TiSnS₃Se in Imm2, (110) face, 15.1 Å thick; PET-OMat-S (machine-learned potential); surface energy 0.24 J/m2
Mn₂Rh₃Ge in P3̄m1, neutral Rh on the Ge site (RhGe), 36-atom supercell; r2SCAN meta-GGA; density of states within about 0.4 eV of the Fermi level 0.485 states/eV per atom; spin polarisation near the Fermi level 47.18 %; net spin moment of the cell 55.24 μB; largest spin moment on one atom 3.861 μB
Ir5ZnAl4 in P4/mmm, (101) surface, 11.7 Å film; r2SCAN meta-GGA; mean distance to the nearest neighbour 2.503 Å; distance between the film's outermost nuclei 10.91 Å; shortest distance between two atoms 2.431 Å
Ba₂PdCuN in P4/mmm; HSE06 hybrid DFT; density of states within about 0.4 eV of the Fermi level 0.143 states/eV per atom
V₁₅Rh in Pm3̄m, Ti replacing vanadium (Ti_V) (site 4 of 4), 1 out of 30; r2SCAN+SOC (remark: doubtful: it includes the strain energy of another functional's geometry); substitution energy 0.27 eV
PtGaAl4 in I41/amd; r2SCAN+SOC; formation energy -0.55 eV/atom
NdNi₂Ge₂ in I4/mmm; HSE12; theoretical band gap 0.00 eV
Mg2ZnO3 in Cmmm, (010) surface, 19.1 Å film; r2SCAN meta-GGA; electron affinity 2.30 eV
Ta₃WMo in C2/m, (010) face, 9.1 Å thick; HSE06 hybrid DFT; work function 4.85 eV
Ta3MoS6Se2 in Imm2, N substituting for S (site 2 of 3), 1 in 12; r2SCAN+D3(BJ); substitution energy 1.33 eV
Co₂NiCu in I4̄m2, (100) face, 3.5 Å thick; DFT (PBEsol); theoretical band gap 0.00 eV
Sc₄PtCu₂Al in R3̄m, (112̄0) face, 6.9 Å thick; DFT (PBEsol); theoretical band gap 0.00 eV
TaRh₂ in Pnma, (001) face, 4.1 Å thick; r2SCAN meta-GGA; work function 4.23 eV
GaAl6P6As in R3m, neutral Ga-on-Al antisite (site 5 of 6), 42-atom cell; r2SCAN meta-GGA; mean outward shift of the defect site's first shell of neighbours 0.000 Å; largest shift of a host atom 0.003 Å
KBrF4 in I4/mcm, neutral F interstitial, 24-atom cell; TASK; net spin moment of the cell 1 μB; largest spin moment on one atom 0.397 μB
NaZrS₂ in R3̄m, (112̄0) face, 7.2 Å thick; r2SCAN meta-GGA; work function 3.51 eV
stannite Cu₂ZnSnS₄, Mn replacing Cu (MnCu), 12.5% Mn substitution; AK13 (remark: doubtful: the moment doesn't fit the electron count, so bands are partly filled on this k-mesh); theoretical widest gap near the Fermi level 0.536 eV; theoretical gap between filled and empty levels 0.000 eV
Mg₆Pd₂Zn in P3̄m1; HSE06 hybrid DFT; density of states within about 0.4 eV of the Fermi level 0.255 states/eV per atom
Sc₂Sb in P4/nmm, (101) face, 11.0 Å thick; HISS+SOC (remark: doubtful: it includes the strain energy of another functional's geometry); surface energy 1.53 J/m2
MgLa₄Zn in P4/mmm, Sn replacing Mg (SnMg), 1 out of 4; BLYP; density of states within about 0.4 eV of the Fermi level 1.338 states/eV per atom
BaLaBi in I4/mmm; DFT (PBEsol); density of states within about 0.4 eV of the Fermi level 1.156 states/eV per atom
CaY₃ in P6̄m2, Sr replacing Y (SrY) (next to 12 Y), 1 out of 27; r2SCAN meta-GGA; lattice constant a 3.701 Å; lattice constant c 12.04 Å; mean distance from the doped site to its 12 nearest neighbours 3.715 Å; change in volume per atom 0.853 %
SnGe₂Te₃ in P3m1; r2SCAN+rVV10; lattice constant a 4.258 Å; lattice constant c 11.07 Å
In2BAs3 in P3m1, Fe substituting for In (site 4 of 4), 1 in 16; DFT (PBEsol) (remark: doubtful); net spin moment of the cell 3.075 μB; largest spin moment on one atom 2.299 μB
ZrTi2Nb6 in C2/m, (110) surface, 8.3 Å film; DFT (PBEsol); density of states within about 0.2 eV of the Fermi level 1.246 states/eV per atom
BaRhCu2, (11-20) film, about 8 Å thick (on the ordered crystal's own axes); r2SCAN meta-GGA; work function 3.18 eV
CaCuO₂ in P4/mmm, Ta replacing Cu (TaCu), 1 out of 8; BEEF-vdW (remark: doubtful: it includes the strain energy of another functional's geometry); substitution energy -3.86 eV
Fe₄Ni₅ in Immm, (010) face, 8.8 Å thick; MACE-MPA-0 (machine-learned potential) (remark: doubtful: a label or description may not fit the structure that was computed); surface energy 2.92 J/m2
Ba₃Zn₂P₄ in C2/m, Ag replacing Zn (AgZn), 1 out of 8; HSE06 hybrid DFT (remark: doubtful: it includes the strain energy of another functional's geometry); substitution energy 0.96 eV
Ga₂Al₃Sb₅ in I4̄m2, (100) face, 8.7 Å thick; DFT (PBEsol); electron affinity 4.13 eV
TiIrO₄, thin (110)-oriented layer, thickness ≈ 9 Å, indexed as {100} in the underlying tetragonal cell, S substituted for the outermost O; DFT (PBEsol); theoretical band gap 0.00 eV
Cs₂SiF₆ in Fm3̄m; BEEF-vdW; theoretical widest gap near the Fermi level 6.987 eV; theoretical gap between filled and empty levels 6.987 eV